{"compound": "orthorhombic CeTeCl", "space_group": "Pnma, no. 62", "method": "r2SCAN+rVV10", "shear modulus [GPa]": 31, "modulus of elasticity [GPa]": 81}
{"compound": "rhombohedral KBa3Ir6O19", "space_group": "R3, no. 146", "method": "r²SCAN", "bulk elastic modulus [GPa]": 117}
{"compound": "D022 HfAl3", "method": "r²SCAN", "mean atomic volume [Å^3/atom]": 17}
{"compound": "cubic SrIn2O4", "space_group": "Fd-3m, no. 227", "method": "HSE06", "theoretical VBM–CBM gap [eV]": 3.3, "measured": "SrIn2O4 (tunnel structure, Pnma): band gap = 3.6 eV"}
{"compound": "orthorhombic BaNiO2", "space_group": "Cmcm, no. 63", "method": "the study of doping limits (r2SCAN, against HSE06's band edges)", "p-type Fermi-level pinning energy above the valence-band maximum [eV]": -1.08, "n-type doping limit below the conduction band minimum [eV]": 0.71}
{"compound": "Sc2Ga4O9", "space_group": "P-3c1", "system": "(10-10) surface", "method": "r²SCAN", "surface energy σ [J m⁻²]": 1.3}
{"compound": "K3LaIrO6", "space_group": "R-3c", "method": "r2SCANh", "theoretical lowest direct bandgap [eV]": 1.88, "mass density [g/cm3]": 4.87, "formation energy ΔEcp relative to the most competing phases [meV per atom]": 32}
{"compound": "monoclinic In2Ga7Te9(001) surface", "space_group": "C2/m, no. 12", "method": "r2SCAN+rVV10", "ionisation energy [eV]": 5.2}
{"compound": "triclinic InSe3", "space_group": "P1, no. 1", "method": "G0W0 with spin-orbit coupling", "theoretical VBM–CBM gap [eV]": 1.6}
{"compound": "NiAl2TiO6", "space_group": "R3", "method": "r2SCAN+U", "maximum atomic magnetic moment μ_max [μ_B]": 1.68, "saturation magnetisation μ_0M_s [T]": 0.00, "energy of the lowest non-ferromagnetic order relative to the ferromagnetic state [meV per magnetic atom]": -1.5}
{"compound": "ordered inverse spinel MgGa2O4", "space_group": "P4122, no. 91", "method": "HSE06", "mean atomic volume [Å^3/atom]": 10}
{"compound": "tetragonal Rb2ZnTe2", "space_group": "P42/mcm, no. 132", "method": "r2SCAN+rVV10", "net magnetic moment μ [μB/atom]": 0.0}
{"compound": "Cd30SnSe21S11", "space_group": "Cm", "system": "interstitial Ag", "method": "r2SCAN+rVV10", "lattice volume expansion due to a single silver interstitial [Å3]": 31.5, "total magnetic moment of the cell with one extra Ag atom relative to the pristine cell [μ_B]": 0.88}
{"compound": "tetragonal Co2IrPd5Pt2", "space_group": "P4/mmm, no. 123", "method": "r²SCAN", "maximum atomic magnetic moment μ_max [μ_B]": 2.28, "saturation magnetisation μ_0M_s [T]": 0.63, "magnitude of the spin polarisation of the Fermi-level density of states [%]": 62, "energy of the lowest non-ferromagnetic order relative to the ferromagnetic state [meV per magnetic atom]": 13}
{"compound": "hexagonal BP", "space_group": "P63mc, no. 186", "method": "HSE06", "theoretical VBM–CBM gap [eV]": 2.0, "measured": "BP (F-43m): band gap = 2.0 eV (298 K)"}
{"compound": "tetragonal SrPbS4", "space_group": "P4/nbm, no. 125", "method": "rev-vdW-DF2", "net magnetic moment μ [μB/atom]": 0.0}